Within RPBE, Hf1 Mo3 N4 (P2/m, #10) (remark: doubtful: it includes the strain energy of another functional's geometry) is found to have a formation energy from the elements of -0.46 eV/atom.
cubic LaAlO3 (Pm-3m) was studied in SevenNet-l3i5 (machine-learned potential), where its formation energy from the elements equals -3.31 eV/atom. In the lab, LaAlO3 (perovskite, R-3c) shows a formation enthalpy of -1801.6 kJ/mol, or -3.7345 eV/atom (298 K).
Within PET-OMat-S (machine-learned potential), Cu1 In4 Pd1 (I422, #97) is found to have a formation energy from the elements of -0.19 eV/atom.
Within SevenNet-l3i5 (machine-learned potential), SnSiO4 (P63mc) is found to have a formation energy from the elements of -1.98 eV/atom.
Hf1 O4 Sn1 (Pnc2, #30) was studied in GGA-PBEsol, where its formation energy from the elements equals -2.69 eV/atom.
Within SevenNet-0 (machine-learned potential), AuBNI (P3m1) (remark: doubtful: it includes the strain energy of another functional's geometry) is found to have a formation energy from the elements of 0.55 eV/atom.
Al1 O3 Y1 (C2/m, #12) was studied in r2SCAN+rVV10 (remark: doubtful: it includes the strain energy of another functional's geometry), where its formation energy from the elements equals -3.50 eV/atom. Experimentally, Al1 O3 Y1 (perovskite, Pnma) has a formation enthalpy of -1813.4 kJ/mol, or -3.7589 eV/atom (298 K).
Au3 Zn1 (R3̄m, #166) was studied in DFT-LDA, where its formation energy from the elements equals -0.09 eV/atom.
ordered InP₀.₂₅As₀.₇₅ (I4̄2m, #121) was studied in GGA-PBE, where its formation energy from the elements equals -0.24 eV/atom.
Ga2NP (P-3m1) was studied in r²SCAN (remark: doubtful: it includes the strain energy of another functional's geometry), where its formation energy from the elements equals 0.07 eV/atom.
Within PET-OMat-S (machine-learned potential), ordered Ge₀.₇₅Si₀.₂₅ (P3̄m1, #164) is found to have a formation energy from the elements of 0.02 eV/atom.
Al5 As1 Ga2 N8 (P4̄2m, #111) was studied in PET-MAD-S 1.6 (machine-learned potential), where its formation energy from the elements equals -0.99 eV/atom.